Calculated properties

r2SCAN+rVV10 predicts that NbNOF6(011) surface (#2) has a surface energy σ of 0.25 J m-2.

r2SCAN predicts that quaternary Heusler AlCoMnV has a formation energy of -0.31 eV/atom.

HSEsol gives VTa2O6 (#136) a magnetic moment per atom of 0.00 Bohr magnetons per atom.

r2SCAN's bands fitted to HSE06's (with spin-orbit coupling) predicts that TlLiNaSb (#129) (temperature: 300, bands: hse06, doping: 19) has a bandgap of the input band structure (HSE06 with spin-orbit coupling, negative if the bands overlap) of 0.41 eV.

r2SCAN predicts that Zr6MgS8 (#225) has a magnetic moment per atom of 0.00 Bohr magnetons per atom.

PBEsol gives Ru2Fe8TiSi9 (#166) a magnetic moment per atom of 0.00 Bohr magnetons per atom.

r2SCAN gives Sc3O4 (#139) a magnetic moment per atom of 0.00 Bohr magnetons per atom.

r2SCAN gives SnGeSi2 (#122) a mean atomic volume of 24.1 Å3/atom.

HSEsol predicts that CaAlO4B (#37) has a calculated band gap Eg of 6.58 eV.

r2SCAN gives CrAlLa3S7 (#173) a formation energy of -2.02 eV/atom.

r2SCAN+U gives CuLi5O3 (#6) (without spin polarization) a calculated band gap Eg of 2.27 eV.

r2SCAN predicts that ZnPdSc(130) surface (#63) has a work function of 3.77 eV.

r2SCAN+rVV10 gives LaTl3S3 (#11) a calculated band gap Eg of 1.57 eV.

HSE06 gives V6Cd3HgAg2Sr4O24 (#15) a calculated minimum direct band gap of 3.68 eV.

r2SCAN gives OsTe2 (#62) a magnetic moment per atom of 0.00 Bohr magnetons per atom.

G0W0 from r2SCAN predicts that ZnV3C2 (#194) (start: r²SCAN) has a hot-electron lifetime at 2 eV (G0W0) of 3.3 fs, a single-shot GW inelastic MFP of excited electrons at 2 eV of 0.5 nm, a quasihole lifetime at 2 eV from one-shot GW of 4.4 fs, an inelastic mean free path (IMFP) of 2 eV holes from G₀W₀ of 1.3 nm and a single-shot GW inelastic MFP of excited electrons at 5 eV of 0.3 nm.

r2SCAN+rVV10 gives Ag2ZnGeTe4 (I-42m) a formation energy of -0.15 eV/atom.

SCAN predicts that GaBa3Te4I (#140) has a formation energy of -1.55 eV/atom.

PBEsol, with HSE06's band energies predicts that AgBS2 (I-42d) (carriers: both) has a share of electron resistivity from LA and TA phonon scattering (nearest 5%) of 20 %, a conduction-band density-of-states mass from the HSE06 band structure of 0.36 m0, a μh (best axis, full matrix elements) of 41 cm2/V·s, a basal-plane hole mobility (tetragonal, trigonal or hexagonal crystal) of 41 cm2/V·s, a hole mobility μh along the tetragonal, trigonal or hexagonal c axis of 27 cm2/V·s and a hole weighted mobility μw (mobility × DOS mass^(3/2)) of 220 cm2/V·s.

r2SCAN+U predicts that Mo2CaO4 (#62) has a mean atomic volume of 11.9 Å3/atom.

r2SCAN gives NiGe4As2(201) surface (#62) (without spin polarization) a work function of 4.70 eV.

r2SCAN+rVV10 predicts that BiS2 (#12) has a density of 6.29 g cm⁻³, a decomposition energy (negative if stable) of 11 meV/atom and a cohesion energy of 3.27 eV/atom.

HSE06 predicts that Cr2SiO5 (#2) (temperature: 600) (remark: without scattering by spins) has a maximum directional lattice thermal conductivity κ_lat at T = 600 K (BTE with HSE06 force constants) of 16.19 W/m·K, an isotopically pure mean κL at 600 K (HSE06, BTE) of 14.25 W/m·K, a κL along a at 600 K (HSE06, BTE) of 13.04 W/m·K, a lattice thermal conductivity along the b axis at 600 K from the Boltzmann transport equation with HSE06 of 14.37 W/m·K and a lattice thermal conductivity along the c axis at 600 K (BTE, HSE06) of 15.26 W/m·K.

r2SCAN predicts that CoErSb (#216) (remark: 4f moments left out) has a largest site-resolved magnetic moment of 1.23 Bohr magnetons, a saturation magnetisation μ_0M_s of 0.00 T, an abs((N_↑ − N_↓)/(N_↑ + N_↓)) at EF of 0.00 % and a ferromagnetic stabilization energy relative to the lowest competing magnetic order of -11 meV per magnetic atom.